Calculated properties

DFT-r2SCAN gives BaZn4SiAs2 (P4/mmm) a net magnetic moment of 0.00 μB per atom.
r²SCAN+rVV10 gives CdNa₂Se₂ (Cc) a net magnetic moment of 0.00 μB per atom.
DFT-PBE predicts that Li2ZnCl4 (I-4) has a net magnetic moment of 0.00 μB per atom.
DFT-r2SCAN predicts that BaSiB₂O₆ (P2₁) has a net magnetic moment of 0.00 μB per atom.
r²SCAN+U predicts that Mn₃CdO₄ (R3̄m) has a net magnetic moment of 0.00 μB per atom.
r²SCAN+rVV10 gives tin(IV) oxide (Pnma) a net magnetic moment of 0.00 μB per atom.
DFT-HSE06 predicts that Au₃NaTe₂ (P3̄m1) has a net magnetic moment of 0.00 μB per atom.
DFT-r2SCAN gives IrSn₂KS₆ (P3̄1m) a net magnetic moment of 0.00 μB per atom.
DFT-r2SCAN predicts that Cd₂MgLi₃P₃ (I4̄m2) has a net magnetic moment of 0.00 μB per atom.
DFT-r2SCAN predicts that NiF (I-4m2) has a net magnetic moment of 0.59 μB per atom.
HSEsol gives SnBa₃Cs₂Cl₄ (Immm) a net magnetic moment of 0.00 μB per atom.
DFT-r2SCAN predicts that Sn₃Na₂ (P4₁32) has a net magnetic moment of 0.00 μB per atom.